Computed values

Crystal; Space group; Case; Method; Remark; Result
TiMo3Te8; Pmm2; Mo(Te)^0 (site 4 of 4), calculated in a cell of 24 atoms; r²SCAN+rVV10+SOC; -; density of states within about 0.4 eV of the Fermi energy 0.524 states/eV per atom
Rb2CoS2; Ibam; P(S), 5% P substitution; DFT (PBEsol); not the ground state; "density of states within about 0.4 eV of the Fermi energy 0.599 states/eV per atom; spin polarization near the Fermi level -60.26 %; total magnetic moment per cell 26.93 μ_B; largest local magnetic moment (spin contribution) 2.164 μ_B"
Ba2CuZn3Sn4; P-4m2; -; DFT (PBEsol); -; density of states within about 0.4 eV of the Fermi energy 0.315 states/eV per atom
V2GaC; R3m; -; TPSS; -; density of states within about 0.4 eV of the Fermi energy 0.534 states/eV per atom
Nb3Ge; Cmcm; -; HSE12s; -; density of states within about 0.4 eV of the Fermi energy 0.508 states/eV per atom
HfZr3Se6Te2; P3m1; Cl(Se) (site 2 of 6), substituted fraction x = 1/24; r²SCAN+D3(BJ); -; density of states within about 0.4 eV of the Fermi energy 0.236 states/eV per atom
La3NiSn; P63/mmc; -; r2SCAN meta-GGA; -; density of states within about 0.4 eV of the Fermi energy 1.011 states/eV per atom
Y2Pd6Si; R-3m; -; DFT (PBEsol); -; density of states within about 0.4 eV of the Fermi energy 0.356 states/eV per atom
Ca2Ir3ZnGa4; P-4m2; Ga(Ir)^0 (4-fold site), calculated in a cell of 30 atoms; HSE06 hybrid DFT; -; density of states within about 0.4 eV of the Fermi energy 0.348 states/eV per atom
HfTi3Al2C2; P3m1; -; MS1; -; density of states within about 0.4 eV of the Fermi energy 0.360 states/eV per atom
Co2WSi2; I4/mmm; -; r²SCAN+rVV10+SOC; -; density of states within about 0.4 eV of the Fermi energy 0.649 states/eV per atom
V6Ge2P; P31m; v(V)^0 (14-fold site), calculated in a cell of 27 atoms; r²SCAN+D3(BJ); -; density of states within about 0.4 eV of the Fermi energy 0.731 states/eV per atom
CaCuO2; P4/mmm; Ir substituting for Cu, 1 in 8; OFR2; -; "density of states within about 0.4 eV of the Fermi energy 0.252 states/eV per atom; spin polarization near the Fermi level -22.05 %; total magnetic moment per cell 1.876 μ_B; largest local magnetic moment (spin contribution) 0.986 μ_B"
Pt2Si3; P63/mmc; As(Si) (6-fold site), substituted fraction x = 1/24; TASK; -; density of states within about 0.4 eV of the Fermi energy 0.233 states/eV per atom
ScPd6Sb; P4/mmm; Ge(Sb), substituted fraction x = 1/4; HSE06 hybrid DFT; -; density of states within about 0.4 eV of the Fermi energy 0.271 states/eV per atom
CaPt2B2C; I4/mmm; V(B)^0, calculated in a cell of 30 atoms; HSE12s; -; density of states within about 0.4 eV of the Fermi energy 0.143 states/eV per atom
La2Ni3IrSn4; P-4m2; V(La)^0, calculated in a cell of 30 atoms; r²SCAN+rVV10+SOC; -; density of states within about 0.4 eV of the Fermi energy 0.626 states/eV per atom
CaAlF6; Fm-3m; neutral Al vacancy, 32-atom cell; r2SCAN meta-GGA; -; density of states within about 0.4 eV of the Fermi energy 1.396 states/eV per atom
CaCu6Si2; P4/mmm; -; DFT (PBEsol); -; density of states within about 0.4 eV of the Fermi energy 0.302 states/eV per atom
RuCo2Ni3Al6; Pmm2; V(Ni)^0 (next to 8 Al, 5 Ni and 1 Ru), calculated in a cell of 24 atoms; r2SCAN meta-GGA; -; "density of states within about 0.4 eV of the Fermi energy 0.351 states/eV per atom; spin polarization near the Fermi level 12.20 %"
Zr4CoPd; P4/mcc; -; optPBE-vdW; -; density of states within about 0.4 eV of the Fermi energy 1.161 states/eV per atom
Ni2AuIn2; P4/mbm; Hg(In), substituted fraction x = 1/12; r²SCAN+rVV10; -; density of states within about 0.4 eV of the Fermi energy 0.509 states/eV per atom
Sr2Cu3Ga4Ge; P-4m2; Si substituting for Ga (site 1 of 3), 12.5% Si; r2SCAN meta-GGA; -; density of states within about 0.4 eV of the Fermi energy 0.370 states/eV per atom
Ca2MgZn3; R-3m; -; HSE06 hybrid DFT; -; density of states within about 0.4 eV of the Fermi energy 0.480 states/eV per atom